First-principles data

r2SCAN gives MgCdSe2 (R3m, No. 160) (+0.5% (10-10) biaxial strain) a total (electronic + ionic) dielectric constant of 8.2.

PET-MAD-S 1.6 (machine-learned potential) predicts that GaB4N3As2 (R3m, No. 160) has a GH of 42.48 GPa, a Young's modulus (Voigt–Reuss–Hill average) of 118.5 GPa, an elastic modulus C11 of 229.2 GPa, an elastic modulus C12 of 206.8 GPa, an elastic modulus C13 of 87.88 GPa and an elastic modulus C33 of 485.6 GPa.